Crystal & Symmetry & System & Method & Result \\
\hline
SrCu2(SeO3)2Cl2 & P21 & (101) surface, ending in Cl over CuCl, SeO and SrO & r2SCAN meta-GGA & Δz of surface Cl (positive away from the slab center) -0.05 Å \\
Fe6CoSi & P4/mmm & (101) surface, ending in half a plane of Fe over 2 Fe and CoSi & r2SCAN meta-GGA & μ$_{loc}$ (topmost Fe atoms) 2.88 μ_B; μ$_{loc}$ (topmost Co atoms) 1.97 μ_B \\